r²SCAN predicts that ScHfFeRh in P4mm, No. 99 has a field gradient Vzz (Sc) of -0.78 ×10²¹ V/m², a field gradient's asymmetry (Sc) of 0.07, a quadrupole coupling size (Sc) of 4.16 MHz, a highest NQR line (Sc) of 0.892 MHz, a field gradient Vzz (Hf) of 0.44 ×10²¹ V/m² and a field gradient's asymmetry (Hf) of 0.83.
r²SCAN predicts that LaY3Al4 in P4/mmm has a field gradient Vzz (La) of -1.60 ×10²¹ V/m², a field gradient's asymmetry (La) of 0.00, a quadrupole coupling size (La) of 7.95 MHz, a highest NQR line (La) of 1.70 MHz, a field gradient Vzz (Al) of 0.12 ×10²¹ V/m² and a field gradient's asymmetry (Al) of 0.55.
r2SCAN+U predicts that MgCdPu2O8 in Cmmm, No. 65 has a field gradient Vzz (Mg) of -1.43 ×10²¹ V/m², a field gradient's asymmetry (Mg) of 0.29, a quadrupole coupling size (Mg) of 6.90 MHz, a highest NQR line (Mg) of 2.04 MHz, a field gradient Vzz (Cd) of -13.0 ×10²¹ V/m² and a field gradient's asymmetry (Cd) of 0.51.
r2SCAN+rVV10 gives Rb2CeSc2Se6 in C2/m, No. 12 a field gradient Vzz (Sc) of 0.167 ×10²¹ V/m², a field gradient's asymmetry (Sc) of 0.11, a quadrupole coupling size (Sc) of 0.890 MHz and a highest NQR line (Sc) of 0.190 MHz.
r2SCAN+rVV10 gives Ba2CuSb2 in C2/m, No. 12 a field gradient Vzz (Cu) of 6.57 ×10²¹ V/m², a field gradient's asymmetry (Cu) of 0.32, a quadrupole coupling size (Cu) of 34.9 MHz and a highest NQR line (Cu) of 17.8 MHz.
r²SCAN predicts that NiPtGe2 in Pmn2_1, No. 31 has a field gradient Vzz (Ni) of -1.92 ×10²¹ V/m², a field gradient's asymmetry (Ni) of 0.32, a quadrupole coupling size (Ni) of 7.53 MHz and a highest NQR line (Ni) of 3.83 MHz.
r²SCAN gives YIrIn4 in Pmma, No. 51 a field gradient Vzz (Y) of -6.50 ×10²¹ V/m² and a field gradient's asymmetry (Y) of 0.92.
r2SCAN+rVV10 predicts that Cs2NaVS4 in P21/m has a field gradient Vzz (Na) of 0.61 ×10²¹ V/m², a field gradient's asymmetry (Na) of 0.45, a quadrupole coupling size (Na) of 1.53 MHz, a highest NQR line (Na) of 0.790 MHz, a field gradient Vzz (V) of -0.72 ×10²¹ V/m² and a field gradient's asymmetry (V) of 0.69.
r2SCAN+U+rVV10 predicts that MnZrF6 (manganese hexafluorozirconate) in C2/m, No. 12 has a field gradient Vzz (Mn) of 4.02 ×10²¹ V/m², a field gradient's asymmetry (Mn) of 0.31, a quadrupole coupling size (Mn) of 32.1 MHz, a highest NQR line (Mn) of 9.46 MHz, a field gradient Vzz (Zr) of 9.11 ×10²¹ V/m² and a field gradient's asymmetry (Zr) of 0.84.
r²SCAN predicts that Lu5Ge3O in I4/mcm, No. 140 has a field gradient Vzz (O) of 0.09 ×10²¹ V/m², a field gradient's asymmetry (O) of 0.00, a quadrupole coupling size (O) of 0.055 MHz and a highest NQR line (O) of 0.017 MHz.
r²SCAN gives GdCr2Si2 in I4/mmm, No. 139 a field gradient Vzz (Gd) of -3.97 ×10²¹ V/m², a field gradient's asymmetry (Gd) of 0.00, a quadrupole coupling size (Gd) of 122 MHz, a highest NQR line (Gd) of 60.9 MHz, a field gradient Vzz (Cr) of 1.99 ×10²¹ V/m² and a field gradient's asymmetry (Cr) of 0.00.
r²SCAN predicts that LaNi4P12 in Im-3 has a field gradient Vzz (La) of 0.00 ×10²¹ V/m², a field gradient Vzz (Ni) of 0.76 ×10²¹ V/m², a field gradient's asymmetry (Ni) of 0.00, a quadrupole coupling size (Ni) of 2.98 MHz, a highest NQR line (Ni) of 1.49 MHz and a field gradient Vzz (P) of 3.75 ×10²¹ V/m².
r²SCAN gives CaCoNiAs2 in I-4m2, No. 119 a field gradient Vzz (As) of 13.9 ×10²¹ V/m², a field gradient's asymmetry (As) of 0.06, a quadrupole coupling size (As) of 105 MHz and a highest NQR line (As) of 52.4 MHz.
r²SCAN gives Pd2Zn in P2/m, No. 10 a field gradient Vzz (Zn) of -1.64 ×10²¹ V/m², a field gradient's asymmetry (Zn) of 0.73, a quadrupole coupling size (Zn) of 4.85 MHz and a highest NQR line (Zn) of 1.34 MHz.
r²SCAN predicts that Ba2Pd6AlGe in C2/m has a field gradient Vzz (Ba) of 3.20 ×10²¹ V/m², a field gradient's asymmetry (Ba) of 0.76, a quadrupole coupling size (Ba) of 18.3 MHz, a highest NQR line (Ba) of 9.97 MHz, a field gradient Vzz (Al) of -4.77 ×10²¹ V/m² and a field gradient's asymmetry (Al) of 0.12.
r²SCAN gives VFeSi in Pnma a field gradient Vzz (Si) of -1.40 ×10²¹ V/m² and a field gradient's asymmetry (Si) of 0.74.